[rev-vdW-DF2] 2H-WSe2, -2% uniaxial strain along [0001]: E(ε) − E(0) = 1.557 meV/atom, applied uniaxial stress (σ > 0 for tension) = -1.177 GPa